Calculated properties

formula & symmetry & case & method & result \\
\hline
LaAlAs$_2$O$_6$ & R$\bar{3}$ & - & GGA-PBEsol & hole mass (harmonic mean over directions) 1.927 m_e \\
BaSrZnLaTe4 & P2/m & - & GGA-PBEsol & elastic Debye temperature 176.0 K \\
WC-type RuB & - & -1.6% uniaxial strain along [11-20] & r²SCAN & volume 10 Å³ per atom \\
Sc$_2$In$_2$Se$_3$Te$_3$ & Pm & at 4 GPa & r²SCAN & volume 25 Å³ per atom \\